Formula & System & Functional & Remark & Average angle between the molecular tails and the surface normal [°] \\
\hline
bare (1-102)-oriented α-Al2O3 substrate & ordered monolayer of the sulfonic acid C10H5F17O3S (R-SO3H → RSO3* + H*, R = 1H,1H,2H,2H-perfluorodecyl, H* on a surface anion), 2-molecule cell, 2.74 molecules/nm² & rev-vdW-DF2 & this kind of calculation missed its lab check; such tilts were far too large & 44.5 \\
Si(111) surface whose outermost atoms are each bonded to one terminal H & ordered monolayer of the alkene C13H24 (Si-H* + R-CH=CH2 → Si-CH2CH2R*, R = undec-10-enyl), 2-molecule cell, 3.91 molecules/nm² & rev-vdW-DF2 & this kind of calculation missed its lab check; such tilts were far too large & 48.5 \\